With ωB97X-D3(BJ), we obtain for the gas-phase silylation Ir(EtCp)(cod) + SiH4 → Ir(SiH3)(cod) + EtCpH (EtCpH: 1-ethylcyclopentadiene, cod: 1,5-cyclooctadiene) a d(Ir-C) for the reacting bond of reactant 1 of 2.21 Å, a BO_Mayer(Ir–C) of the reacting bond in reactant 1 of 1.95, an atomic charge of Ir in the first reactant from Hirshfeld population analysis of 0.19 e, a d(H–Si) of the reacting bond in the second reactant of 1.48 Å and a H–Si Mayer bond order in the second reactant (reacting bond) of 0.96.